First-principles data

| formula | system | functional | remark | 0 K thermochemical limit for the reaction [eV] |
|---|---|---|---|---|
| the gas-phase dissociative ionization e⁻ + nPrCHO → CH3CH2CH2CO + H⁺ + 2 e⁻ | parent molecule: butanal | PBE0-D3(BJ)//ωB97X-D3(BJ) | - | 17.28 |
| gas-phase dissociative ionization e⁻ + Si(OMe)3(StBu) → Si(OMe)3 + StBu⁺ (rearranged) + 2 e⁻ | - | B2GP-PLYP-D3(BJ)//ωB97X-D3(BJ) | not checked against measurements | 10.39 |